According to transition-state theory on optB88-vdW//r2SCAN+rVV10, CF3COOH adsorbed on OH-terminated amorphous Al₂O₃ (7.2 OH nm⁻²) (1.11 nm² slab cell, gas phase at 10 Pa) (remark: not checked against measurements; one patch of a glass that a learned potential made; the slab has a lower form) has a log10 of the equilibrium fractional coverage of the molecular (non-dissociated) precursor state at 250 °C, ignoring its reactions of -0.9.

According to transition-state theory on HSE06-D3(BJ)//r2SCAN+rVV10, H2 adsorbed on methylated a-SiO₂ (SiOCH model, 2.8 Si-CH₃/nm², 1.4 OH/nm²) after the reaction O-H* + MoO₂Br₂ → O-MoO₂Br* + HBr (1.45 nm² slab cell, gas phase at 10 Pa) (remark: not checked against measurements; one patch of a glass that a learned potential made; the slab may have a lower form) has a log10 of the equilibrium fractional coverage of the molecular (non-dissociated) precursor state at 250 °C, ignoring its reactions of -7.2.

At the transition-state theory on rev-vdW-DF2//r2SCAN+rVV10 level, H2 adsorbed on a full inhibitor layer of hexafluoroacetylacetone (enol) (bound by Hhfac → C5HO2F6* + ½ H2; 2.6 per nm²) on bare Mo(110) slab (1.54 nm² slab cell, gas phase at 10 Pa) (remark: r2SCAN+rVV10 missed its lab check on layers' densities and losses) shows a log10 of the equilibrium fractional coverage of the molecular (non-dissociated) precursor state at 250 °C, ignoring its reactions of -7.2.

According to transition-state theory on r2SCAN+rVV10, bis(ethylcyclopentadienyl)ruthenium adsorbed on a full inhibitor layer of trimethoxy(propyl)silane (bound by Si(nPr)(OMe)3 + H* → SiC5H13O2* + CH4O; 2.0 per nm²), less one molecule per cell, on amorphous TiO2 with 4.1 OH per nm² (1.46 nm² cell, gas at 10 Pa) (remark: not checked against measurements; one patch of a glass that a learned potential made; with estimated vibrations) has a log10 of the equilibrium fractional coverage of the molecular (non-dissociated) precursor state at 250 °C, ignoring its reactions of -6.1.

According to transition-state theory on HSE06-D3(BJ)//r2SCAN+rVV10, 1,2,4-triazole adsorbed on amorphous HfO2 with 6.7 OH per nm² (1.19 nm² cell, gas at 10 Pa) (remark: not checked against measurements; one patch of a glass that a learned potential made) has a log10 of the equilibrium fractional coverage of the molecular (non-dissociated) precursor state at 250 °C, ignoring its reactions of -0.1.

According to transition-state theory on rev-vdW-DF2//r2SCAN+rVV10, tetrakis(tert-butoxo)hafnium adsorbed on a full inhibitor layer of butanethiol (bound by BuSH → C4H9S* + ½ H2; 5.7 per nm²) on bare Ru(0001) slab (1.57 nm² slab cell, gas phase at 10 Pa) (remark: not checked against measurements; with estimated vibrations) has a log10 of the equilibrium fractional coverage of the molecular (non-dissociated) precursor state at 250 °C, ignoring its reactions of -11.6.

At the transition-state theory on r2SCAN+rVV10 level, dicarbonyl(cyclopentadienyl)(ethyl)ruthenium adsorbed on Cu₂O(100) with bridging OH at an areal density of 5.6/nm², standing in for copper's native oxide (1.43 nm² slab cell, gas phase at 10 Pa) (remark: not checked against measurements) shows a log10 of the equilibrium fractional coverage of the molecular (non-dissociated) precursor state at 250 °C, ignoring its reactions of -6.6.

At the transition-state theory on r2SCAN+rVV10 level, Mo(CO)6 adsorbed on a full inhibitor layer of pivalic acid (bound by tBuCOOH + NH2* → C5H9O2* + NH3; 3.4 per nm²), less one molecule per cell, on amorphous Si₃N₄ film surface with NH₂ and NH site densities of 4.3 and 4.3 nm⁻², respectively (1.16 nm² slab cell, gas phase at 10 Pa) (remark: not checked against measurements; one patch of a glass that a learned potential made; the slab has a lower form; with estimated vibrations) shows a log10 of the equilibrium fractional coverage of the molecular (non-dissociated) precursor state at 250 °C, ignoring its reactions of -7.8.

According to transition-state theory on r2SCAN+rVV10, MoOF4 adsorbed on a full inhibitor layer of butanethiol (bound by BuSH → C4H9S* + ½ H2; 5.6 per nm²) on pristine (100) surface of TiN (1.78 nm² slab cell, gas phase at 10 Pa) (remark: not checked against measurements; its electronic state is in doubt; the adsorbed precursor is ionized, so this holds only at about one per cell; the reference layer relaxed to a lower form; with estimated vibrations) has a log10 of the equilibrium fractional coverage of the molecular (non-dissociated) precursor state at 400 °C, ignoring its reactions of -7.5.

According to transition-state theory on optB88-vdW//r2SCAN+rVV10, HfCl4 adsorbed on a full inhibitor layer of 1,2,4-triazole (bound by triazole → C2H2N3* + ½ H2; 5.4 per nm²) on bare Cu(111) slab (1.48 nm² slab cell, gas phase at 10 Pa) (remark: not checked against measurements; with estimated vibrations) has a log10 of the equilibrium fractional coverage of the molecular (non-dissociated) precursor state at 250 °C, ignoring its reactions of 0.0.

At the transition-state theory on optB88-vdW//r2SCAN+rVV10 level, SiH2I2 adsorbed on a full inhibitor layer of butanethiol (bound by BuSH → C4H9* + S* + ½ H2; 2.7 per nm²) on bare W(110) (1.48 nm² cell, gas at 10 Pa) (remark: not checked against measurements; with estimated vibrations) shows a log10 of the equilibrium fractional coverage of the molecular (non-dissociated) precursor state at 400 °C, ignoring its reactions of -8.5.

According to transition-state theory on optB88-vdW//r2SCAN+rVV10, aniline adsorbed on bare Ir(111) slab (1.02 nm² slab cell, gas phase at 10 Pa) (remark: not checked against measurements) has a log10 of the equilibrium fractional coverage of the molecular (non-dissociated) precursor state at 250 °C, ignoring its reactions of 0.0.

At the transition-state theory on HSE06-D3(BJ)//r2SCAN+rVV10 level, tricarbonyl(2,3-dimethylbutadiene)ruthenium adsorbed on hydroxylated monoclinic ZrO2(-111), with 4.5 bridging OH per nm² (1.33 nm² cell, gas at 10 Pa) (remark: not checked against measurements) shows a log10 of the equilibrium fractional coverage of the molecular (non-dissociated) precursor state at 250 °C, ignoring its reactions of -4.1.